DFT results

TlAuRb₂ [I4/mmm] by r²SCAN -> E_f -0.02 eV atom⁻¹
HfAsI [Pmmn] by HSE06+D3 -> E_f -0.94 eV atom⁻¹
AuCa [Pm3̄m] by r²SCAN -> E_f -0.81 eV atom⁻¹
Ni3O4 [Cmmm] by r²SCAN -> E_f -1.12 eV atom⁻¹
NaVN2 [R-3m] by r²SCAN+rVV10 -> E_f -0.80 eV atom⁻¹
LiNaSi₂C₄ [P3m1] by r²SCAN+rVV10 -> E_f 0.32 eV atom⁻¹
TiMoC2 [P63/mmc] by r²SCAN -> E_f -0.63 eV atom⁻¹
Pt₃CaO₆ [Cmmm] by r²SCAN+rVV10 -> E_f -1.28 eV atom⁻¹
Hg₂LuNaO₄ [P2/c] by r²SCAN -> E_f -1.76 eV atom⁻¹
NaCON [R-3c] by r²SCAN -> E_f -1.12 eV atom⁻¹
Ra3Ga2Se6 [C2/c] by r²SCAN+rVV10 -> E_f -1.63 eV atom⁻¹
Ga₂HgMg₆ [P6̄2m] by r²SCAN -> E_f -0.16 eV atom⁻¹
RbCl₅ [Cm] by r²SCAN+rVV10 -> E_f -0.90 eV atom⁻¹
KGeIF₂ [P2₁/m] by r²SCAN -> E_f -2.03 eV atom⁻¹
Li2HgBeF6 [C2] by r²SCAN -> E_f -2.76 eV atom⁻¹
ReCaB₄ [Cmmm] by r²SCAN -> E_f -0.44 eV atom⁻¹